Simulation summary

r2SCAN+rVV10 predicts that cation-codoped polar orthorhombic HfO₂ containing Sr (6.25% of cation sites) and W (6.25% of cation sites) (stress-free, one quasi-random Hf28Sr2W2O64 cell, single domain, axis 1 the long one and 3 along the polarization as counted from fluorite) (remark: not checked against measurements) has an elastic constant C11 of 345 GPa, an elastic constant C22 of 382 GPa, an elastic constant C33 of 369 GPa, an elastic constant C23 of 127 GPa, an elastic constant C13 of 105 GPa and an elastic constant C12 of 135 GPa.

r2SCAN+rVV10 gives cation-codoped polar orthorhombic Hf₀.₅Zr₀.₅O₂ containing Sr (3.12% of cation sites) and W (3.12% of cation sites) (stress-free, one quasi-random Hf15Zr15SrWO64 cell, single domain, axis 1 the long one and 3 along the polarization as counted from fluorite) (remark: not checked against measurements) an elastic constant C11 of 345 GPa, an elastic constant C22 of 384 GPa, an elastic constant C33 of 366 GPa, an elastic constant C23 of 126 GPa, an elastic constant C13 of 101 GPa and an elastic constant C12 of 135 GPa.

LDA gives wurtzite ZnO with Li on 8.33% of the cation sites and Y on 8.33% of the cation sites (stress-free, one quasi-random Zn40Li4Y4O48 cell, single domain) (remark: not checked against measurements) an elastic constant C11 of 184 GPa, an elastic constant C12 of 116 GPa, an elastic constant C13 of 104 GPa, an elastic constant C33 of 173 GPa and an elastic constant C44 of 33 GPa.

HSE06 predicts that polar orthorhombic Hf₀.₅Zr₀.₅O₂ (Pca2₁) with C on 1.56% of anion sites, charge-compensated by vacancies on 1.56% of O sites (stress-free, one quasi-random Hf16Zr16CO62 cell, single domain, axis 1 the long one and 3 along the polarization as counted from fluorite) (remark: not checked against measurements) has an elastic constant C11 of 354 GPa, an elastic constant C22 of 421 GPa, an elastic constant C33 of 420 GPa, an elastic constant C23 of 137 GPa, an elastic constant C13 of 107 GPa and an elastic constant C12 of 138 GPa.

r2SCAN+rVV10 gives neodymium-doped wurtzite GaN (33.3% of cation sites) (stress-free, one quasi-random Ga32Nd16N48 cell, single domain) (remark: not checked against measurements) an elastic constant C11 of 199 GPa, an elastic constant C12 of 112 GPa, an elastic constant C13 of 110 GPa, an elastic constant C33 of 225 GPa and an elastic constant C44 of 45 GPa.

r2SCAN+rVV10 predicts that cation-codoped polar orthorhombic ZrO₂ containing Si (3.12% of cation sites) and Sn (3.12% of cation sites) (stress-free, one quasi-random Zr30SiSnO64 cell, single domain, axis 1 the long one and 3 along the polarization as counted from fluorite) (remark: not checked against measurements) has an elastic constant C11 of 304 GPa, an elastic constant C22 of 361 GPa, an elastic constant C33 of 366 GPa, an elastic constant C23 of 118 GPa, an elastic constant C13 of 85 GPa and an elastic constant C12 of 111 GPa.

PBEsol gives polar orthorhombic (Pca21) Hf0.5Zr0.5O2 with Al on 6.25% of the cation sites, Ti on 3.12% of the cation sites and compensating vacancies on 1.56% of the O sites (stress-free, one quasi-random Zr15Hf14Al2TiO63 cell, single domain, axis 1 the long one and 3 along the polarization as counted from fluorite) (remark: not checked against measurements) an elastic constant C11 of 311 GPa, an elastic constant C22 of 377 GPa, an elastic constant C33 of 381 GPa, an elastic constant C23 of 132 GPa, an elastic constant C13 of 101 GPa and an elastic constant C12 of 132 GPa.

r2SCAN predicts that polar orthorhombic (Pca21) Hf0.5Zr0.5O2 with Ag on 6.25% of the cation sites and compensating vacancies on 4.69% of the O sites (stress-free, one quasi-random Hf15Zr15Ag2O61 cell, single domain, axis 1 the long one and 3 along the polarization as counted from fluorite) (remark: not checked against measurements) has an elastic constant C11 of 283 GPa, an elastic constant C22 of 362 GPa, an elastic constant C33 of 379 GPa, an elastic constant C23 of 129 GPa, an elastic constant C13 of 107 GPa and an elastic constant C12 of 131 GPa.